First-principles data

crystal & system & method & remark & molecular adsorption energy (negative if bound) [eV] \\
\hline
clean ruthenium (0001) surface & RuO4 adsorbed on a full inhibitor layer of ethanol (bound by EtOH → C2H5O* + ½ H2; 5.7 per nm²), slab cell with a surface area of 1.57 nm² & rev-vdW-DF2//r2SCAN+rVV10 & not checked against measurements; the adsorbed precursor is ionized, so this holds only at about one per cell & -0.93 \\
bare Ir(111) & bis(ethylcyclopentadienyl)ruthenium adsorbed on a full inhibitor layer of (dimethylamino)trimethylsilane (bound by SiMe3(NMe2) → SiC5H14N* + ½ H2; 1.9 per nm²), 1.59 nm² cell & optB88-vdW//r2SCAN+rVV10 & not checked against measurements & -1.03 \\
a-Al2O3 with an OH site density of 7.2 sites/nm² & MoCl5 adsorbed on a full inhibitor layer of octylphosphonic acid (bound by OctPO3H2 → OctPO3H2*; 4.5 per nm²), slab cell with a surface area of 1.11 nm² & optB88-vdW//r2SCAN+rVV10 & not checked against measurements; one patch of a glass that a learned potential made; the reference layer relaxed to a lower form; the slab has a lower form & -0.73 \\
amino-functionalized HfO2(001) (monoclinic phase, μ-NH2 coverage 3.8/nm², μ-OH coverage 3.8/nm²) & tetrakis(dimethylamido)hafnium adsorbed, slab cell with a surface area of 1.06 nm² & r2SCAN+rVV10 & not checked against measurements; crowded by its periodic images; the slab has a lower form & -1.55 \\
clean tungsten (110) surface & isopropoxodimethylaluminium adsorbed on a full inhibitor layer of aniline (bound by aniline → C6H6N* + ½ H2; 2.7 per nm²), less one molecule per cell,, slab cell with a surface area of 1.48 nm² & r2SCAN+rVV10 & not checked against measurements & -2.18 \\
clean copper (111) surface & Si(NCO)4 adsorbed on a full inhibitor layer of aniline (bound by aniline → C6H6N* + ½ H2; 5.4 per nm²), slab cell with a surface area of 1.48 nm² & rev-vdW-DF2//r2SCAN+rVV10 & not checked against measurements & -0.38 \\
clean (100) surface of TiN & tricarbonyl(trimethylenemethane)ruthenium adsorbed on a full inhibitor layer of methanesulfonic acid (bound by MeSO3H → CH3SO3* + ½ H2; 5.6 per nm²), slab cell with a surface area of 1.78 nm² & r2SCAN+rVV10 & not checked against measurements; its electronic state is in doubt & -0.40 \\
amorphous MoO3, OH coverage 4.1 nm⁻² (native MoOx model) & MoCl5 adsorbed on a full inhibitor layer of acetic acid (bound by AcOH + OH* → C2H3O2* + H2O; 4.1 per nm²), slab cell with a surface area of 1.46 nm² & optB88-vdW//r2SCAN+rVV10 & not checked against measurements; a structure isn't fully relaxed; one patch of a glass that a learned potential made; the reference layer relaxed to a lower form & -1.20 \\
H-terminated Si(110) (one H per top-layer Si atom) & tetrakis(ethylmethylamido)hafnium adsorbed, slab cell with a surface area of 1.25 nm² & r2SCAN+rVV10 & not checked against measurements; crowded by its periodic images & -0.72 \\
4H-SiC(0001) with 1 ML of H (one atop each surface Si) & tetrakis(tert-butoxo)hafnium adsorbed, slab cell with a surface area of 1.56 nm² & ωB97M-V//r2SCAN+rVV10 & not checked against measurements; on the hexagonally stacked one of this polytype's two terraces & -0.88 \\
O-precovered Mo(110) (θ = 0.5 ML, threefold hollows, 2×1 structure) & tricarbonyl(trimethylenemethane)ruthenium adsorbed, slab cell with a surface area of 1.12 nm² & optB88-vdW//r2SCAN+rVV10 & not checked against measurements; a lower, reacted state exists & -0.71 \\
methylated amorphous SiO2 (a model of SiOCH), with 2.8 Si-CH3 and 1.4 OH per nm² & bis(hexafluoroacetylacetonato)copper adsorbed, 2.90 nm² cell & rev-vdW-DF2//r2SCAN+rVV10 & not checked against measurements; one patch of a glass that a learned potential made; the slab may have a lower form & -0.99 \\
O-MoOCl3* product of O-H* + MoOCl4 → O-MoOCl3* + HCl on hydroxylated monoclinic ZrO2(-111) with 4.5 bridging OH/nm² & H2 adsorbed, slab cell with a surface area of 1.33 nm² & r2SCAN+rVV10 & not checked against measurements & -0.19 \\
bare cubic TaN(100), distorted & 3-hexyne adsorbed, 1.54 nm² cell & optB88-vdW//r2SCAN+rVV10 & not checked against measurements; a structure isn't fully relaxed; its electronic state is in doubt; the ideal slab's distortion is peculiar to this cell & -2.24 \\
H-covered Si0.5Ge0.5(100)-(2×1) in which both atoms of every dimer carry one H each & (tert-butyl)phosphine adsorbed, slab cell with a surface area of 1.22 nm² & r2SCAN+rVV10 & not checked against measurements; one random arrangement of the alloy & -0.35 \\
amorphous Ta2O5 with 4.7 OH per nm², carrying the product of O-H* + Mo(PhEt)2 → O-Mo(PhEt)(PhEt·H)* & H2 adsorbed, 1.27 nm² cell & HSE06-D3(BJ)//r2SCAN+rVV10 & not checked against measurements; includes a rearrangement of the surface; one patch of a glass that a learned potential made; the precursor's own reaction is doubtful; the slab has a lower form & -0.21 \\